DFT results

* Si DB with N_2O backbonding near the Si2N2O/Si(001) interface, 3.4 Å into the amorphous Si2N2O from interface 2, total charge 0, reaction: Si-F + H2O → Si-OH + HF: HSE06 (remark: one path at one site in one model; not checked against measurements) energy of the initial state relative to the neutral passivated site alone and H2O in the gas 0.54 eV, energy of the transition state relative to the neutral passivated site alone and H2O in the gas 2.07 eV